DFT results

When a vanadium dopant on a Ti site in PS2Ti2 (space group R-3m) (1/14 substitution) is calculated with r²SCAN (remark: doubtful: it includes the strain energy of another functional's geometry), the energy of substitution is 1.21 eV.
We ran PET-OMat-S (machine-learned potential) on a Ta dopant on an Y site (Ta_{Y}) (12-fold site) in IrRuY4 (space group C2/c) (1/16 substitution) and found that its energy of substitution is 1.24 eV.
When a Fe dopant on a Pt site (Fe_{Pt}) in HfIrNiPt (space group Pmmm) (1/8 substitution) is calculated with r²SCAN, the energy of substitution is 1.43 eV.
When W substituting for Al in A15 Nb3Al (space group Pm-3n) (1 in 8) is calculated with PBEsol, the energy of substitution is 0.14 eV.
We ran LDA on a Cu dopant on a Rh site (Cu_{Rh}) in PdRh2 (space group I4/mmm) (1/18 substitution) (remark: doubtful: it includes the strain energy of another functional's geometry) and found that its energy of substitution is 0.15 eV.
When a P dopant on a N site (P_{N}) in BCaNRu (space group P4/nmm) (1/8 substitution) is calculated with LDA (remark: doubtful: it includes the strain energy of another functional's geometry), the energy of substitution is 0.38 eV.
We ran r²SCAN on a La dopant on a Ra site (La_{Ra}) in rock-salt radium oxide (1/16 substitution) (remark: doubtful) and found that its energy of substitution is -1.02 eV.
We ran OFR2 on a Sr dopant on an Ac site (Sr_{Ac}) in AcO3Sc (space group Imma) (1/8 substitution) (remark: doubtful: it includes the strain energy of another functional's geometry) and found that its energy of substitution is 3.58 eV.
We ran PET-OMAD-S (machine-learned potential) on a W dopant on a Zr site (W_{Zr}) in InNZr2 MAX phase (1/16 substitution) and found that its energy of substitution is 2.82 eV.
When an As dopant on a S site (As_{S}) (site 2 of 3) in ordered MgPb2S1.5Se1.5 (space group P1) (1/6 substitution) is calculated with r²SCAN, the energy of substitution is 1.84 eV.
We ran MACE-MPA-0 (machine-learned potential) on Pd substituting for Cu in MgPtCuIn (space group F-43m) (1 in 8) and found that its energy of substitution is -1.08 eV.
We ran HSE06 on a Br dopant on a Se site (Br_{Se}) in Ga2SSeTe (space group Cc) (1/6 substitution) (remark: doubtful: it includes the strain energy of another functional's geometry) and found that its energy of substitution is 1.58 eV.
We ran PBEsol on an Au dopant on an Ir site (Au_{Ir}) (site 2 of 4) in InIr8La3 (space group Cm) (1/24 substitution) and found that its energy of substitution is -0.33 eV.
We ran PBEsol on a Ga dopant on a Sn site (Ga_{Sn}) in ordered Mg2Si0.25Sn0.75 (space group Pm-3m) (1/6 substitution) and found that its energy of substitution is 0.43 eV.
We ran r²SCAN on a Ni dopant on a Pt site (Ni_{Pt}) in PdPt2Ti2 (space group P4/mbm) (1/12 substitution) and found that its energy of substitution is 0.85 eV.
We ran r2SCAN+D3(BJ) on a Nb dopant on a vanadium site (Nb_{V}) in O3SrV (space group P21/m) (1/6 substitution) (remark: doubtful: it includes the strain energy of another functional's geometry) and found that its energy of substitution is 0.36 eV.